| Formula | Space group | Case | Method | Result |
|---|---|---|---|---|
| Ga5PAs3Sb | R3m, no. 160 | +1.5% uniaxial strain parallel to [11-20] | DFT-PBEsol | E(ε) − E(0) 1.330 meV per atom; tension-positive uniaxial stress 1.382 GPa |
| Co4Al3Ge | P4/mmm | -3% biaxial strain in the (001) plane, other dimensions held | MACE-MPA-0 (machine-learned potential) | E(ε) − E(0) 31.70 meV per atom; half-trace of the in-plane stress tensor (compression negative) -15.71 GPa |
| In2Al3As2Sb3 | R3m, no. 160 | (0001)-plane biaxial strain: -4.5% | SevenNet-0 (machine-learned potential) | E(ε) − E(0) 32.38 meV per atom; half-trace of the in-plane stress tensor (compression negative) -4.086 GPa |
| SnGe | P-6m2, no. 187 | +1.5% uniaxial strain parallel to [0001] | GFN1-xTB (tight binding) | E(ε) − E(0) 1.873 meV per atom; tension-positive uniaxial stress 1.328 GPa |
| InGa2N3 | Imm2, no. 44 | (100)-plane biaxial strain: -1% | DFT-PBEsol | E(ε) − E(0) 3.150 meV per atom; half-trace of the in-plane stress tensor (compression negative) -3.581 GPa |
| fergusonite lanthanum niobate | C2/c, no. 15 | -0.8% uniaxial strain parallel to [001] | DFT-PBEsol | E(ε) − E(0) 0.409 meV per atom; tension-positive uniaxial stress -1.209 GPa |
| Ba4P2O | Cmce | +1% biaxial strain in the (001) plane, other dimensions held | DFT-PBEsol | E(ε) − E(0) 1.731 meV per atom; half-trace of the in-plane stress tensor (compression negative) 0.890 GPa |
| ScGaAl2N4 | Cmmm, no. 65 | +0.75% uniaxial strain parallel to [100] | PET-OMAD-S (machine-learned potential) | E(ε) − E(0) 0.660 meV per atom; tension-positive uniaxial stress 2.899 GPa |